DFT results

Task: estimate the r2SCAN + SOC result for CrRh₅Cu₂ (space group #139).
Answer: orbital magnetic moment of chromium with spins along c 0.011 Bohr magnetons and orbital moment per Cr atom (M ∥ a) 0.018 Bohr magnetons

Task: estimate the r2SCAN + SOC result for Ni14RhCu (space group Amm2).
Answer: μ_orb of Rh (spins ∥ b) 0.037 Bohr magnetons and orbital magnetic moment of rhodium with spins along c 0.045 Bohr magnetons

Q: What does r2SCAN + SOC give for MnNi3Al4 (space group P4/mmm)?
A: The orbital magnetic moment of manganese with spins along c is 0.021 Bohr magnetons and the orbital moment per Mn atom (M ∥ a) is 0.013 Bohr magnetons.

Q: What does r2SCAN + SOC give for TiVNi6 (space group P-6m2)?
A: The orbital moment per V atom (M ∥ a) is 0.006 Bohr magnetons.